DFT results

formula; symmetry; system; observed; method; result
AgHS; Ama2, No. 40; Cl(S), 1 in 8; -; HSE06; "calculated width of the largest electronic gap close to EF 1.542 eV; calculated E_gap (HOMO-LUMO) 0.000 eV"
tetragonal BaO2; I4/mmm; Sc substituting for Ba, 5% Sc; -; r²SCAN0; "calculated width of the largest electronic gap close to EF 4.284 eV; calculated E_gap (HOMO-LUMO) 4.284 eV; total magnetization of the cell 1 Bohr magnetons; maximum local spin moment 0.749 Bohr magnetons"
ZrSiO4; I41/amd, No. 141; H(O), 1 in 24; undoped ZrSiO4 (body-centred tetragonal, I41/amd): band gap 6.5 eV (approximate); rVV10; "calculated width of the largest electronic gap close to EF 4.023 eV; calculated E_gap (HOMO-LUMO) 0.346 eV"
InGa2P2Sb; Cm, No. 8; -; -; r²SCAN+D3(BJ); "calculated width of the largest electronic gap close to EF 0.891 eV; calculated E_gap (HOMO-LUMO) 0.891 eV"